DFT results

With MACE-MPA-0 (machine-learned potential), we obtain for the (010) surface of Ag4Al3 (space group Cm) (4.4 Å film) a surface energy of 0.87 J/m².
Calculations on the (110) surface of Y2Ni3 (space group Cmce) (8.8 Å film) with r²SCAN yield a surface energy of 1.59 J/m².
Calculations on the cesium silver iodide Cs4AgI3 (space group Cmmm) with r²SCAN yield a lattice constant a of 10.99 Å, a lattice constant b of 15.51 Å and a lattice constant c of 5.476 Å.
Calculations on O_{i}⁰ in sodium gold selenide NaAuSe2 (space group P21/c) (cell size N_atoms = 32) with DD-RSH-CAM yield a computed widest gap near the Fermi level of 1.635 eV and a computed gap between filled and empty levels of 1.635 eV.